tetragonal MgCdGeO4 (P4_122), carriers: electrons by HSE06 => least vertical distance from the electrons' band to the next, near its edge, in HSE06 2.51 eV, least vertical distance from the electrons' band to the next, near its edge, in HSE06, up to 5 eV 2.51 eV
beta-lead fluoride by HSE06 (remark: or more) => least vertical distance from the electrons' band to the next, near its edge, in HSE06 3 eV
trigonal strontium zinc oxide (P3m1) by HSE06 (remark: or more) => least vertical distance from the electrons' band to the next, near its edge, in HSE06 3 eV
orthorhombic magnesium gallate (Pnma), carriers: electrons by HSE06 => least vertical distance from the electrons' band to the next, near its edge, in HSE06 2.12 eV, least vertical distance from the electrons' band to the next, near its edge, in HSE06, up to 5 eV 2.12 eV
monoclinic indium disilicate (C2/m) by HSE06 => least vertical distance from the electrons' band to the next, near its edge, in HSE06 3.52 eV
tetragonal Ag2ZnSiO4 (I-4) by HSE06 (remark: or more) => least vertical distance from the electrons' band to the next, near its edge, in HSE06 3 eV
orthorhombic Li3CdZn2In3As3P3 (Pmm2), carriers: both by HSE06 => least vertical distance from the electrons' band to the next, near its edge, in HSE06 0.70 eV, least vertical distance from the electrons' band to the next, near its edge, in HSE06, up to 5 eV 0.70 eV, hole mass in HSE06, in the lightest direction 0.11 mₑ, hole mass in HSE06, in the heaviest direction 2.54 mₑ, density-of-states mass of the holes in HSE06 0.39 mₑ, assured density-of-states mass of the holes in HSE06 0.39 mₑ
monoclinic ZnGeAsP (Cc), carriers: both by HSE06 => least vertical distance from the electrons' band to the next, near its edge, in HSE06 0.02 eV, least vertical distance from the electrons' band to the next, near its edge, in HSE06, up to 5 eV 0.02 eV, hole mass in HSE06, in the lightest direction 0.31 mₑ, hole mass in HSE06, in the heaviest direction 0.45 mₑ, density-of-states mass of the holes in HSE06 0.36 mₑ, assured density-of-states mass of the holes in HSE06 0.36 mₑ
BCT-zinc oxide by HSE06 (remark: or more) => least vertical distance from the electrons' band to the next, near its edge, in HSE06 3 eV
rhombohedral LiSr6Al6TaO18 (R-3), carriers: electrons by HSE06 => least vertical distance from the electrons' band to the next, near its edge, in HSE06 0.12 eV, least vertical distance from the electrons' band to the next, near its edge, in HSE06, up to 5 eV 0.12 eV